Simulation summary

tetragonal AgInS2(101)/rhombohedral TlBiS2(0001) stack
functional: r2SCAN+rVV10
work of separation: 0.253 J/m²
shortest distance across: 2.91 Å
interface dipole: 0.331 eV

trigonal TiS2(0001)/cubic Rb2TeCl6(111) stack
functional: r2SCAN+rVV10
work of separation: 0.228 J/m²
shortest distance across: 3.35 Å
interface dipole: 0.170 eV

orthorhombic CaTiO3(001)/cubic SrTiO3(110) heterojunction, coincidence cell 2
functional: r2SCAN+rVV10 with HSE06 band edges
valence offset (film less substrate): -0.388 eV
conduction offset (film less substrate): 0.203 eV

film of tetragonal CoGa3(001) on zinc-blende AlSb(100)
functional: r2SCAN+rVV10 with HSE06 band edges
remark: this method failed a lab check: a barrier's change between two metals on one substrate
electron barrier: 1.30 eV
hole barrier: 0.254 eV